| formula | space group | theory | result |
|---|---|---|---|
| ordered Ga1.5Al1.5O4 | Cm | r2SCAN, quasi-harmonic to first order | mode-averaged Grüneisen parameter at room temperature calculated with the r²SCAN functional 0.73; r2SCAN thermal pressure coefficient at room temperature 1.93 MPa/K |
| CCoY | P4/mmm | r2SCAN, quasi-harmonic to first order | mode-averaged Grüneisen parameter at room temperature calculated with the r²SCAN functional 1.00; r2SCAN thermal pressure coefficient at room temperature 2.19 MPa/K |
| phenakite-type Be2GeO4 | - | r2SCAN, quasi-harmonic to first order | mode-averaged Grüneisen parameter at room temperature calculated with the r²SCAN functional 0.59; r2SCAN thermal pressure coefficient at room temperature 1.53 MPa/K; coefficient of thermal expansion αa in the a direction at room temperature calculated with r2SCAN 2.6 ×10⁻⁶ K⁻¹; coefficient of thermal expansion αb in the b direction at room temperature calculated with r2SCAN 2.6 ×10⁻⁶ K⁻¹; c-axis CTE at room temperature (r2SCAN) 3.8 ×10⁻⁶ K⁻¹ |
| F6MgPd | R-3 | r2SCAN, quasi-harmonic to first order | mode-averaged Grüneisen parameter at room temperature calculated with the r²SCAN functional 0.73; r2SCAN thermal pressure coefficient at room temperature 1.98 MPa/K |
| MgOY | Cmce | r2SCAN, quasi-harmonic to first order | mode-averaged Grüneisen parameter at room temperature calculated with the r²SCAN functional 1.29 |